According to PBEsol, Pb3ZrTi2O9 (space group Cmm2) has a computed direct band gap of 2.853 eV.
According to HSE06@PBE, a 2D slab of In3GaSe4 (uniaxially strained in-plane by +4.8%, normal to a shortest lattice vector) has a computed direct band gap of 1.810 eV.
According to HSE06, SnGe2O6 (space group C222) (lattice fixed to that of Ti2SnO6) has a computed direct band gap of 3.373 eV.
In experiments on unstrained LaAlO3 (perovskite, R-3c), the band gap is 5.6 eV. According to GW (G0W0@PBE), cubic LaAlO3 (space group Pm-3m) (-1% uniaxial strain along [110]) has a computed direct band gap of 4.830 eV.
According to LAK, SnPbO2 (space group P4/nmm) has a computed direct band gap of 1.997 eV.
According to PBEsol, Al2AsSb (space group R3m) (+2.4% [0001]/[1-100] shear strain) has a computed direct band gap of 0.400 eV.
According to LDA, HfSnO4 (space group Cmmm) has a computed direct band gap of 2.426 eV.
According to PBEsol, Al3Nb3N8 (space group Pm) has a computed direct band gap of 2.026 eV.